[r2SCAN] Sr3PtTe4 (space group P-1): atomic volume = 34.3 A^3/atom
[HSE06] CuMg4V2O10 (space group P1): atomic volume = 10.9 A^3/atom